Calculated properties

The reaction Ru(chd)(CO)3 → Ru(chd)(CO)2* + CO (Ru(chd)(CO)3 = tricarbonyl(1,3-cyclohexadiene)ruthenium) at a full inhibitor layer of (dimethylamino)trimethylsilane (bound by SiMe3(NMe2) + H* → SiC3H9* + C2H7N; 0.7 per nm²) on methylated a-SiO2 (SiOCH model) with 2.8 Si-CH3 and 1.4 OH per nm² (A = 1.45 nm², P = 10 Pa) was studied in transition-state theory on optB88-vdW//r2SCAN+rVV10 (remark: not checked against measurements; one patch of a glass that a learned potential made; the slab may have a lower form; with estimated vibrations), where its Arrhenius activation energy at 250 °C, relative to the adsorbed state equals 1.61 eV, its base-10 logarithm of the unimolecular rate constant from the adsorbed state in s⁻¹ at 250 °C equals -2.8 and its log10 γ (γ = reaction probability per collision) at 250 °C equals -14.4.
Within transition-state theory on rev-vdW-DF2//r2SCAN+rVV10, the reaction Zr(NMe2)4 → C8H23N4Zr* + H* (by C-H scission; Zr(NMe2)4 = tetrakis(dimethylamido)zirconium) at a full inhibitor layer of butanethiol (bound by BuSH → C4H9S* + ½ H2; 6.1 per nm²), less one molecule per cell, on clean copper (111) surface (A = 1.48 nm², P = 10 Pa) (remark: not checked against measurements; with estimated vibrations) is found to have an Arrhenius activation energy at 250 °C, relative to the adsorbed state of 2.57 eV, a base-10 logarithm of the unimolecular rate constant from the adsorbed state in s⁻¹ at 250 °C of -14.1 and a log10 γ (γ = reaction probability per collision) at 250 °C of -29.0.
Within transition-state theory on HSE06-D3(BJ)//r2SCAN+rVV10, the reaction MoF5* + H2 → MoHF4* + HF on surface product of MoF6 + N-H* → N-MoF5* + HF on a-Si3N4 with 4.3 NH2 and 4.3 NH sites per square nanometer (A = 1.16 nm², P = 10 Pa) (remark: not checked against measurements; its edge-sharing tetrahedra may be unusually reactive; one patch of a glass that a learned potential made; the precursor's own reaction is doubtful; the saddle may be that of another motion; the slab has a lower form) is found to have an Arrhenius activation energy at 250 °C, relative to the adsorbed state of 1.07 eV, a base-10 logarithm of the unimolecular rate constant from the adsorbed state in s⁻¹ at 250 °C of -1.0, a base-10 logarithm of the reverse rate coefficient in s⁻¹ at 250 °C of 7.4 and a log10 γ (γ = reaction probability per collision) at 250 °C of -13.5.
Within transition-state theory on r2SCAN+rVV10, the reaction Ru(EtCp)(dmpd) → C14H19Ru* + H* (by C-H scission; Ru(EtCp)(dmpd) = (2,4-dimethylpentadienyl)(ethylcyclopentadienyl)ruthenium) at a full inhibitor layer of pyridine (bound by pyridine → pyridine*; 2.5 per nm²) on clean ruthenium (0001) surface (A = 1.57 nm², P = 10 Pa) (remark: not checked against measurements; with estimated vibrations) is found to have an Arrhenius activation energy at 250 °C, relative to the adsorbed state of 1.58 eV, a log10 A (s⁻¹), reaction from the adsorbed state, 250 °C of 14.0, a base-10 logarithm of the unimolecular rate constant from the adsorbed state in s⁻¹ at 250 °C of -1.2, a base-10 logarithm of the reverse rate coefficient in s⁻¹ at 250 °C of 8.9 and a log10 γ (γ = reaction probability per collision) at 250 °C of -12.7.
Within transition-state theory on r2SCAN+rVV10, the reaction HfCl4 → HfCl3* + Cl* at a full inhibitor layer of diethyl sulfide (bound by Et2S → C2H5S* + C2H5*; 2.7 per nm²), less one molecule per cell, on clean tungsten (110) surface (A = 1.48 nm², P = 10 Pa) (remark: not checked against measurements; with estimated vibrations) is found to have an Arrhenius activation energy at 250 °C, relative to the adsorbed state of 0.46 eV, a log10 A (s⁻¹), reaction from the adsorbed state, 250 °C of 13.1, a base-10 logarithm of the unimolecular rate constant from the adsorbed state in s⁻¹ at 250 °C of 8.7, a base-10 logarithm of the reverse rate coefficient in s⁻¹ at 250 °C of 11.7 and a log10 of the site-normalized forward reaction rate in s⁻¹ at 250 °C, treating the reaction as irreversible of 4.1.
Within transition-state theory on rev-vdW-DF2//r2SCAN+rVV10, the reaction Hf(NEtMe)4 → HfC12H32N4(H)* (in which the surface's O-H bond parts, with what it took from the surface in brackets; Hf(NEtMe)4 = tetrakis(ethylmethylamido)hafnium) at a full inhibitor layer of (dimethylamino)trimethylsilane (bound by SiMe3(NMe2) + H* → SiC3H9* + C2H7N; 2.5 per nm²) on amorphous HfO2 with 6.7 OH per nm² (1.19 nm² cell, gas at 10 Pa) (remark: not checked against measurements; an unconfirmed saddle; one patch of a glass that a learned potential made; with estimated vibrations) is found to have an Arrhenius activation energy at 250 °C, relative to the adsorbed state of 0.68 eV, a base-10 logarithm of the unimolecular rate constant from the adsorbed state in s⁻¹ at 250 °C of 6.0 and a log10 of the site-normalized forward reaction rate in s⁻¹ at 250 °C, treating the reaction as irreversible of -3.9.
The reaction O-H* + MoCl5 → O-MoCl4* + HCl at a full inhibitor layer of dichlorodimethylsilane (bound by SiMe2Cl2 + H* → SiC2H6Cl* + HCl; 3.6 per nm²), less one molecule per cell, on amorphous Al2O3 with 7.2 OH per nm² (1.11 nm² cell, gas at 10 Pa) was studied in transition-state theory on optB88-vdW//r2SCAN+rVV10 (remark: not checked against measurements; one patch of a glass that a learned potential made; the slab has a lower form; with estimated vibrations), where its Arrhenius activation energy at 400 °C, relative to the adsorbed state equals 1.17 eV, its base-10 logarithm of the unimolecular rate constant from the adsorbed state in s⁻¹ at 400 °C equals 3.0, its base-10 logarithm of the reverse rate coefficient in s⁻¹ at 400 °C equals 10.8 and its log10 γ (γ = reaction probability per collision) at 400 °C equals -8.1.
The reaction MoCp2H2 → MoH(C5H5)2* + H* (MoCp2H2 = bis(cyclopentadienyl)dihydridomolybdenum) at a full inhibitor layer of bis(dimethylamino)dimethylsilane (bound by SiMe2(NMe2)2 → SiC6H17N2* + ½ H2; 2.0 per nm²), less one molecule per cell, on bare Mo(110) (1.54 nm² cell, gas at 10 Pa) was studied in transition-state theory on r2SCAN+rVV10 (remark: not checked against measurements; with estimated vibrations), where its Arrhenius activation energy at 250 °C, relative to the adsorbed state equals 0.27 eV, its log10 A (s⁻¹), reaction from the adsorbed state, 250 °C equals 13.1, its base-10 logarithm of the unimolecular rate constant from the adsorbed state in s⁻¹ at 250 °C equals 10.5, its base-10 logarithm of the reverse rate coefficient in s⁻¹ at 250 °C equals 5.7 and its log10 γ (γ = reaction probability per collision) at 250 °C equals 0.0.